Task: estimate the r2SCAN+rVV10 result for the reaction TaCl5 → TaCl4* + Cl* (dissociative adsorption) on bare Si(100)-p(2×2) with buckled dimers (A_cell = 1.18 nm²).
Answer: newly formed Ta–Si bond distance in the final state 2.54 Å and newly formed Cl–Si bond distance in the final state 2.08 Å